First-principles data

amorphous Hf2Si2O5N2 network, reaction Si-O + H2 → Si-H + H-O of one molecule with one Si-O bond, at one 1.64 Å bond picked for a low transition state, with the attacked Si bonded to 3 O and 1 N, and the leaving O to 1 Si and 2 Hf at angles of 90° and 138° to the bond; PBE0-D3(BJ) on r2SCAN+rVV10 geometries (remark: a learned potential made the glass; the attacked bond doesn't fully break); computed supercell bandgap at the Γ point in the transition state 5.00 eV; computed E_g(Γ) of the product cell 5.03 eV
amorphous HfSiO4 network, reaction Hf-O + H2S → Hf-SH + H-O of one molecule with one Hf-O bond, at one 1.97 Å bond picked for a low product, with the attacked Hf bonded to 6 O, and the leaving O to 2 Hf at an angle of 107° to the bond; r2SCAN+rVV10 (remark: a learned potential made the glass; the attacked bond doesn't fully break); computed supercell bandgap at the Γ point in the transition state 4.42 eV; computed E_g(Γ) of the product cell 4.32 eV